Simulation summary

Calculations on the third saddle point along the reaction coordinate for Si–Ge cleavage by HF2⁻ in water (SiGe modeled as a Si(OH)3-Ge(SiH3)3 cluster) (3 further explicit waters, etchant at 1 mol/L, associative path; at this point: H transfer) with ωB97M-V/SMD//B3LYP-D4 yield an intrinsic atomic orbital partial charge on the central silicon atom of 1.95 e and a leaving Ge atom charge (IAO) of -0.40 e.
With HSE06, we obtain for a tin–tin defect pair (Sn_Hf–Sn_Hf) in m-HfO2 (charge +1, spin 1/2, about C1 symmetry, nucleus: Hf with 7 O at 2.04 to 2.24 Å, 2.24 Å from the atom with the most spin) a local spin population from Voronoi analysis of -0.013 electrons, a local p-channel spin population (PAW-sphere projection) of -0.001 electrons and a d-orbital spin population in the atom's PAW sphere of -0.012 electrons.
With HSE06 at r2SCAN's lattice, we obtain for a beryllium–arsenic defect pair (Be_Ga–As_Ga) in zincblende GaAs (charge +1, Cs symmetry, local vibrational mode: the highest of 3) a harmonic vibrational frequency (64-site supercell, single k-point) of 520 cm^-1.
Calculations on B on Ga's site next to a vacancy of Ga in wurtzite GaN (P63mc) (charge 0, C1 symmetry, local vibrational mode: the 2nd highest of 6) with HSE06 at r2SCAN's lattice (remark: the ground state's spin is unsure; may lie within the host's longitudinal optical band) yield a harmonic frequency ω of 778 cm^-1.
Calculations on a single N adatom on the uncovered anatase TiO2(101) surface with PBEsol (remark: not checked against measurements) yield an atomic adsorption energy with respect to the isolated atom (negative means binding) of -2.903 eV.
With r²SCAN, we obtain for GeTe (No. 160) (polar rhombohedral, (11-20) plane sheared in the [-1101] direction, all other stresses relaxed to zero) an interatomic distance of the most elongated Ge-Te neighbor pair at 0% applied shear strain of 3.297 Å, an interatomic distance of the most elongated Ge-Te neighbor pair at 1.4% applied shear strain of 3.343 Å, an interatomic distance of the most elongated Ge-Te neighbor pair at 3.5% applied shear strain of 3.421 Å and an interatomic distance of the most elongated Ge-Te neighbor pair at 5.2% applied shear strain of 3.488 Å.
Calculations on an ordered monolayer of the phosphonic acid C8H19O3P (R-PO(OH)2 → RPO3H* + H*, R = octyl, H* on a surface anion) on bare Ga2O3(010) in its β phase with optB88-vdW on rev-vdW-DF2 geometries (remark: this kind of calculation missed its lab check; at one density or more, protons moved, so the layer isn't quite the equation's product; at one density or more, includes a rearrangement of the surface) yield a grafting density giving the lowest per-molecule energy (of 1.46, 2.91 and 4.37) of 1.46 molecules/nm².
Calculations on an O atom (bonded to 2 In and 2 Zn; 2.85 Å from the defect) at an O vacancy holding one H (charge -1; as H on metal; the missing O was bonded to 4 Zn; nearest metals Zn at 1.8 Å, Zn at 1.8 Å, Zn at 2.0 Å, Zn at 2.1 Å and Zn at 2.9 Å) in a-In-Zn-O (cation ratio In:Zn = 1:2) with r²SCAN (remark: such values missed their lab check; a learned potential made the glass; it may ionize in a larger cell; metals trap two of the electrons, and in HSE06 such forms are almost never as stable as charge +1) yield a C_Q(¹⁷O) of -1.95 MHz and an electric-field-gradient (EFG) asymmetry η of 0.34.
With r²SCAN, we obtain for an O atom (neighbours Ga at 1.83 Å (which has 3 O), Ga at 1.86 Å (4 O), In at 2.31 Å (6 O); 2.58 Å from the defect) at an O vacancy holding one H (charge -1; as H on metal; the missing O was bonded to 1 In and 2 Ga; nearest metals Ga at 1.7 Å, In at 2.0 Å, Ga at 3.0 Å, Ga at 3.5 Å and Ga at 3.5 Å) in a-In-Ga-O (cation ratio In:Ga = 1:1) (remark: not checked against measurements; a learned potential made the glass; it may ionize in a larger cell; metals trap two of the electrons, and in HSE06 such forms are almost never as stable as charge +1; includes a lasting rearrangement of the glass; without the cell's charged background, about 0.2 eV higher per unit of positive charge; with the core hole its sign may differ) an O 1s XPS binding energy shift (initial-state approximation) referenced to the mean of all O sites in the defect-free film of 0.47 eV and an initial-state ΔBE(O 1s) vs. the same atom without the defect of 0.84 eV.
With RPBE//rev-vdW-DF2, we obtain for Rh(C2H4)2(acac) adsorbed on the (211) facet of rhodium precovered with 5.6 Al per square nanometre (1.78 nm² cell, acac: acetylacetonate) (remark: the same calculation in rev-vdW-DF2 missed its lab check on clean surfaces; it may split as it lands; it binds differently on the clean surface) a coverage-induced change in adsorption energy from the clean surface (positive if weaker) of -0.61 eV.
Calculations on an In atom (bonded to 5 O; 2.75 Å from the defect) at interstitial H (charge +1; as a hydroxyl; nearest metals Zn at 2.3 Å, Zn at 2.5 Å, In at 2.6 Å, In at 2.8 Å and In at 2.8 Å) in amorphous In-Ga-Zn oxide (In:Ga:Zn = 3:1:1) with r²SCAN (remark: such values missed their lab check, which had only other elements; a learned potential made the glass; includes a lasting rearrangement of the glass) yield a C_Q(¹¹⁵In) of 161 MHz and an electric-field-gradient (EFG) asymmetry η of 0.57.
Calculations on adsorbed CF2 on α-quartz SiO2(0001) carrying 9.7 F per square nanometre (coverage 0.70 per nm², reacted: CF3 (with F from the surface, on Si)) with ωB97M-V//r2SCAN+rVV10 (remark: not checked against measurements; other products may be lower) yield an E_ads for reactive adsorption from the gas phase (negative if exothermic) of -0.61 eV.
Calculations on a (100) slab in vacuum with 2 cation layers cleaved from bulk α-PbO2-type GeO2 (space group Pbcn) (pristine surface, indexed using lattice parameters 4.3, 5.3 and 4.8 Å) with r2SCAN on r2SCAN+rVV10 geometries (remark: not checked against measurements) yield an E_bulk(parent crystal) − E_bulk(rutile, P42/mnm) of 108.8 meV per cation.
Calculations on the gas-phase dissociative ionization e⁻ + NiCl2(NCMe) → NiCl2⁺ + MeCN + 2 e⁻ (NCMe: acetonitrile) with CCSD(T)//ωB97X-D3(BJ) (remark: not checked against measurements; a ground state's spin is unsure) yield a thermodynamic threshold energy at 0 K of 12.55 eV.
With harmonic transition-state theory on r2SCAN+rVV10//rev-vdW-DF2, we obtain for the reaction Ir(hfac)(CO)2* → Ir(CO)2* + hfac* on Ir(211) precovered with 7.7 O per nm² (1.82 nm² cell, hfac: hexafluoroacetylacetonate) (remark: the same calculation in rev-vdW-DF2 missed its lab check on clean surfaces' barriers; may be too fast, as any rise to the separated fragments isn't counted) a 200 °C forward rate constant, log10(k/s⁻¹) of 3.0, a 300 °C forward rate constant, log10(k/s⁻¹) of 4.9, a 400 °C forward rate constant, log10(k/s⁻¹) of 6.2 and a log10 of the reactive sticking coefficient at 300 °C, neglecting site blocking by the layer of 0.0.
With rev-vdW-DF2, we obtain for the reaction MoHCp(CO)3* → MoH(CO)3* + (Cp)* on Mo(110) precovered with 9.1 CO per nm² (slab area 1.75 × 10⁻¹⁴ cm² per cell) (remark: this method missed its lab check on clean surfaces' barriers; only an estimate, as no saddle converged; the clean surface's value is doubtful) a transition-state energy relative to that on the clean surface, both referenced to the gas phase of 4.12 eV.